DFT results

compound  symmetry  system  theory  result
Cu2SnO5  P1  -  r²SCAN+rVV10  E_f -1.06 eV/atom
NiCoV2O7  Cc  -  r²SCAN+U  E_f -1.97 eV/atom
LaYMo2N6  Pbcn  -  r2SCAN meta-GGA  theoretical density 5.40 g/cm3; energy relative to competing phases -18 meV/atom; atomisation energy per atom 5.93 eV/atom
Co13Ir4B2  Cmmm  -  r2SCAN meta-GGA  E_f 0.03 eV/atom
SrHgSb2O7  Imma  gap: G0W0, wavelength: 589, thickness: 500  r²SCAN with independent particles and G0W0's gap, at long wavelengths  static refractive index in the independent-particle approximation 1.94; static birefringence Δn (IPA) 0.053
chalcopyrite In0.5Ga0.5As  -  -  r²SCAN+rVV10  V/N 25.1 A^3/atom
ScAlSiO5  Pnnm  -  r2SCAN meta-GGA  total magnetic moment per atom 0.00 μ_B/atom
half-Heusler ZrNiSi  -  -  r2SCAN meta-GGA  structural energy difference, ZrBeSi prototype minus this structure 41 meV/atom